Calculated properties

Formula & Space group & System & observed & Functional & Static refractive index in the independent-particle approximation & Static birefringence Δn (IPA) \\
\hline
HgGaBSe$_{4}$ & Pc & gap: G0W0, wavelength: 589, thickness: 500 & - & r2SCAN+rVV10 with independent particles and G0W0's gap, at long wavelengths & 2.78 & 0.165 \\
TaNbTe$_{2}$I$_{2}$ & Cm & gap: own, wavelength: 1385, thickness: 500 & - & r2SCAN+rVV10 with independent particles and r2SCAN+rVV10's gap, at long wavelengths & 3.85 & 0.214 \\
Rb2TiO3 & Cmcm & gap: HSE06, wavelength: 589, thickness: 500 & - & r2SCAN with independent particles and HSE06's gap, at long wavelengths & 1.80 & 0.061 \\
MgTi$_{2}$Rh$_{2}$Sn$_{2}$ & I$\bar{4}$2d & gap: G0W0, wavelength: 589, thickness: 30 & - & r2SCAN with independent particles and G0W0's gap, at long wavelengths & 4.58 & 0.082 \\
Ca1 Cs1 O4 Ta1 & R-3 & gap: HSE06, wavelength: 589, thickness: 500 & - & r2SCAN with independent particles and HSE06's gap, at long wavelengths & 1.70 & 0.028 \\
SbSI & C2/m & gap: own, wavelength: 589, thickness: 500 & SbSI (phase not stated): refractive index = 2.7 (single crystal, least principal value, typical value) & r2SCAN+D4 with independent particles and r2SCAN+D4's gap, at long wavelengths & 3.14 & 0.807 \\
NaPbSeBr & P4/nmm & gap: HSE06, wavelength: 589, thickness: 500 & - & r2SCAN with independent particles and HSE06's gap, at long wavelengths & 2.88 & 0.699 \\
RbKSe2 & P-62m & gap: HSE06, wavelength: 480, thickness: 500 & - & r2SCAN+rVV10 with independent particles and HSE06's gap, at long wavelengths & 1.89 & 0.344 \\
Cu2Ga3Se4Br3 & Pm & gap: HSE06, wavelength: 589, thickness: 500 & - & r2SCAN+D4 with independent particles and HSE06's gap, at long wavelengths & 2.26 & 0.098 \\
Ge$_{2}$SiC$_{3}$ & Cmc2$_{1}$ & gap: HSE06, wavelength: 589, thickness: 500 & - & r2SCAN with independent particles and HSE06's gap, at long wavelengths & 2.62 & 0.041 \\
SbAs$_{3}$S$_{6}$ & Pc & gap: HSE06, wavelength: 589, thickness: 500 & - & r2SCAN+rVV10 with independent particles and HSE06's gap, at long wavelengths & 2.62 & 0.258 \\